Al3GaSe3S2 (space group Cm) by PBEsol (remark: doubtful: the cell and its end members may not have kept one structure) => ΔH_mix relative to Al₄Se₃S₂ (C2/m) and Ga₄Se₃S₂ (C2/m) -14.01 meV atom⁻¹
monoclinic Al₂Ga₂Se₃S₂ (space group Cm) by HSE06 (remark: doubtful: it includes the strain energy of another functional's geometry) => ΔH_mix relative to Al₄Se₃S₂ (C2/m) and Ga₄Se₃S₂ (C2/m) -37.99 meV atom⁻¹